With GGA-PBEsol, we obtain for Bi$_2$Ni$_2$TiMg (R3m, rhombohedral) a unit-cell parameter a of 4.293 Å, a lattice parameter c of 21.14 Å, a density of 8.970 g/cm3, a mean nearest-neighbour distance of 2.572 Å, a shortest bond length from Mg to its first coordination sphere of 2.668 Å and a longest center-to-vertex distance in the Mg coordination polyhedron of 3.043 Å.
With GGA-PBE, we obtain for antiperovskite RhFe$_3$N (Pm$\bar{3}$m, cubic) a unit-cell parameter a of 3.847 Å, a density of 8.293 g/cm3, a mean nearest-neighbour distance of 2.083 Å, a shortest bond length from Fe to its first coordination sphere of 1.924 Å and a longest center-to-vertex distance in the Fe coordination polyhedron of 1.924 Å.